First-principles data

Within ωB97M-V//ωB97X-D3(BJ), the gas-phase ion-pair formation e⁻ + HiPr-fmd → CH3CHNHCHNCH(CH3)2⁺ + CH3⁻ + e⁻ (parent molecule: N,N'-diisopropylformamidine) (remark: not checked against measurements) is found to have a 0 K thermochemical threshold energy of 9.12 eV.

Within CCSD(T)//ωB97X-D3(BJ), H-atom loss on electron ionization of gaseous NiH₂ (products: NiH⁺ + H + 2 e⁻) (remark: not checked against measurements; a ground state's spin is unsure) is found to have a 0 K thermochemical threshold energy of 10.51 eV.

Within r2SCAN-D4//ωB97X-D3(BJ), the gas-phase dissociative ionization e⁻ + SnCl(NH2)3 → Sn(NH2)3 + Cl⁺ + 2 e⁻ (remark: not checked against measurements) is found to have a 0 K thermochemical threshold energy of 16.81 eV.

Within r2SCAN-D4//ωB97X-D3(BJ), the Cl-loss channel forming AsOCl⁻ in DEA to gaseous AsOCl₂ (remark: not checked against measurements) is found to have a 0 K thermochemical threshold energy of -0.26 eV.